{"compound": "KCu3Se2", "space_group": "P-3m1", "method": "PET-OMAD-S (machine-learned potential)", "bulk modulus [GPa]": 16}
{"compound": "PtRb2Se2", "space_group": "#71", "method": "DD-RSH-CAM", "theoretical minimum direct energy gap [eV]": 3.354}